First-principles data

1. tetragonal ordered Hf₀.₇₅Zr₀.₂₅O₂ in P-4m2, tetragonal, [100] axis strained uniaxially by +1%: PBE energy relative to the unstrained cell 0.688 meV/atom, uniaxial stress, positive in tension 2.094 GPa
2. CdCuO2 in P4mm, on the lattice of CdSnO2: PBE+D3(BJ) mean Fermi velocity 5.192 10⁵ m/s
3. trigonal In₂AlAs₂Sb in P3m1, trigonal: LDA elastic constant C44 25.22 GPa, Poisson's ratio (Hill average) 0.299, Vickers hardness (empirical estimate) 4.112 GPa, longitudinal speed of sound in a polycrystal 4.223 km/s, transverse speed of sound in a polycrystal 2.262 km/s, elastic Debye temperature 249.3 K
4. trigonal Hg₂Zn₄Se₅Te in P3m1, trigonal: SevenNet-l3i5 (machine-learned potential) volume 26.8 Å³ per atom
5. GaP in P-6m2: LDA density of states within about 0.2 eV of the Fermi level 0.393 states/eV per atom, mean Fermi velocity 10.83 10⁵ m/s, energy relative to the wurtzite structure 479.3 meV/atom
6. trigonal CdPbTe₂ in P3m1, trigonal: PBEsol (remark: doubtful: the cell is unstable against strain in DFT) elastic constant C11 39.59 GPa, elastic constant C12 22.89 GPa, elastic constant C13 24.02 GPa, elastic constant C33 50.32 GPa, elastic constant C44 -12.57 GPa
7. hexagonal Y₂InGaS₆ in P-6m2, hexagonal, P = 1.5 GPa: LDA volume 22.3 Å³ per atom
8. antifluorite magnesium stannide, shear strain of +3% between the [001] and [110] directions: PET-OMAD-S (machine-learned potential) lowest optical phonon at the zone centre (negative if imaginary) 179.1 cm⁻¹
9. trigonal ScCu₂InO₄ in P-3m1, trigonal, +3% isotropic strain within the (0001) plane: r2SCAN (remark: doubtful) energy relative to the unstrained cell 14.67 meV/atom
10. orthorhombic HfSnO₄ in Cmmm, orthorhombic, -0.8% isotropic strain within the (100) plane: PBE static dielectric constant 17.3
11. hexagonal Ti₅Ge₃ in P6₃/mcm, hexagonal, -1% isotropic strain within the (11-20) plane: PBEsol (remark: doubtful: the average over energy may be far from the value at the Fermi level itself, and can even change the other way) density of states within about 0.4 eV of the Fermi level 0.713 states/eV per atom
12. cubic BaFeO₃ in Pm-3m, cubic, spin-polarized, FM: WC density of states within about 0.4 eV of the Fermi level 0.246 states/eV per atom, spin polarisation near the Fermi level -22.51 %, largest spin moment on one atom 2.817 μB